Calculated properties

| crystal | symmetry | system | theory | remark | result |
|---|---|---|---|---|---|
| Na₂PdO₂ | #166 | - | SevenNet-0 (machine-learned potential) | doubtful: it relaxed to a cell whose proportions differ from the given one's by over 8% | min. optical phonon freq. at Γ (imag. as negative) -175.4 1/cm |
| HgZnSn₂Sb₄ | #82 | - | PET-OMAD-S (machine-learned potential) | - | min. optical phonon freq. at Γ (imag. as negative) 29.93 1/cm |
| InSbCl₆ | #149 | - | BEEF-vdW | - | min. optical phonon freq. at Γ (imag. as negative) 41.32 1/cm |
| ZnSiS₃ | #148 | - | HSE06+D3 | - | min. optical phonon freq. at Γ (imag. as negative) 50.97 1/cm |
| RhIrCu6 | P4/mmm | - | PET-OMat-S (machine-learned potential) | - | min. optical phonon freq. at Γ (imag. as negative) 98.76 1/cm |
| In₄SSe₃Te₂ | #160 | - | rVV10 | - | min. optical phonon freq. at Γ (imag. as negative) -55.21 1/cm |
| SmGaSe2 | Pm | - | MACE-MPA-0 (machine-learned potential) | - | min. optical phonon freq. at Γ (imag. as negative) 69.30 1/cm |
| Ni₂Si₃ | #194 | - | HSE06 | - | min. optical phonon freq. at Γ (imag. as negative) 100.4 1/cm |
| Si₂CSn | #42 | ε_biax = +1.5% in the (010) plane | PBEsol | - | min. optical phonon freq. at Γ (imag. as negative) 132.7 1/cm |
| CaClI | #12 | -3% strain applied along the [001] axis | r2SCAN+D3(BJ) | - | min. optical phonon freq. at Γ (imag. as negative) 44.38 1/cm |
| CdSn₄S₅ | #79 | - | PBEsol | - | min. optical phonon freq. at Γ (imag. as negative) 11.27 1/cm |
| SrYAgTe₃ | #63 | fixed BaYAgTe₃ cell | r2SCAN | - | min. optical phonon freq. at Γ (imag. as negative) 32.44 1/cm; one-third of the trace of the high-frequency dielectric tensor 7.595; orientationally averaged refractive index in the long-wavelength limit 2.756 |
| Ba₃Sc₄O₉ | #148 | - | r2SCAN | - | min. optical phonon freq. at Γ (imag. as negative) 60.90 1/cm; one-third of the trace of the high-frequency dielectric tensor 4.325; orientationally averaged refractive index in the long-wavelength limit 2.080; n_e − n_o 0.055 |
| Cd₃HgZn₃Te₇ | #160 | - | PBEsol | - | min. optical phonon freq. at Γ (imag. as negative) 16.26 1/cm |
| Hf₂MoRu | #123 | - | PBEsol | - | min. optical phonon freq. at Γ (imag. as negative) 97.27 1/cm; phonon-limited basal-plane resistivity at 300 K 9.251 μΩ cm; c-axis electron-phonon resistivity at 300 K 10.29 μΩ cm; electron-phonon coupling constant λ 0.389; 300 K electron mean free path 8.685 nm |
| RbScIn₂Cl₆ | #146 | - | HSE06 | - | min. optical phonon freq. at Γ (imag. as negative) 35.34 1/cm |
| LaCN₂I | #11 | - | PET-OMAD-S (machine-learned potential) | - | min. optical phonon freq. at Γ (imag. as negative) 65.68 1/cm |
| Cu₂SnTe₃ | #44 | +3% (010) biaxial strain, out-of-plane dimension fixed | PBEsol | - | min. optical phonon freq. at Γ (imag. as negative) 49.44 1/cm |
| SrIr3B2 | P6/mmm | - | PET-OMat-S (machine-learned potential) | - | min. optical phonon freq. at Γ (imag. as negative) 88.02 1/cm |
| PbZn₃Se₂STe | #8 | fixed CdZn₃Se₂STe cell | r2SCAN | - | min. optical phonon freq. at Γ (imag. as negative) 22.66 1/cm |
| Cd₃Hg₂S₄Te | #44 | +3% (100) biaxial strain, out-of-plane dimension fixed | Stillinger-Weber (force field) | - | min. optical phonon freq. at Γ (imag. as negative) 43.07 1/cm |
| CsVCl₆ | #148 | - | BEEF-vdW | - | min. optical phonon freq. at Γ (imag. as negative) 43.27 1/cm |
| LaCu₄In | #216 | ε_biax = +2% in the (001) plane | vdW-DF3-opt1 | - | min. optical phonon freq. at Γ (imag. as negative) 96.29 1/cm |
| Cu₂HgSnSeTe₃ | #8 | - | MACE-MPA-0 (machine-learned potential) | - | min. optical phonon freq. at Γ (imag. as negative) 35.29 1/cm |